{"compound": "MoSe4Ti", "space_group": "P-3m1", "method": "rev-vdW-DF2", "ρ_calc [g cm⁻³]": 6.158, "avg. NN distance r_NN [Å]": 2.553, "unit cell dimension a [Å]": 3.416, "c-axis length [Å]": 12.27, "average of the 6 shortest interatomic distances from the Mo site [Å]": 2.570}
{"compound": "ordered CdSe0.5Te0.5", "space_group": "R3m", "system": "biaxially strained by +2% in the (0001) plane", "method": "PET-MAD-S 1.6+D3(BJ) (machine-learned potential)", "remark": "without LO-TO splitting", "highest optical phonon frequency at Γ [cm-1]": 171}